Formula	Symmetry	Method	n∞	High-frequency dielectric constant ε∞	Refractive index at 589 nm	Birefringence in the long-wavelength limit	Birefringence (λ = 589 nm)	Reciprocal dispersive power	observed
ordered RbI0.5Cl0.5	R-3m	r²SCAN shifted to the HSE06 gap + spin-orbit coupling	1.64	2.70	1.67	0.008	0.009	32	-
C7H6O2	P2_1/c	r²SCAN+rVV10 shifted to the HSE06 gap	1.82	3.33	1.90	0.521	0.601	15	-
CoF3	C2/c	r²SCAN+U shifted to the HSE06 gap	1.69	2.86	1.74	0.082	0.094	19	CoF3 (R-3c): refractive index 1.703 (at 589 nm, middle principal value)
Y2GeO5 (yttrium oxyorthogermanate)	C2/c	r²SCAN shifted to the HSE06 gap	1.81	3.29	1.84	0.024	0.025	50	Y2GeO5 (phase not stated): refractive index 1.848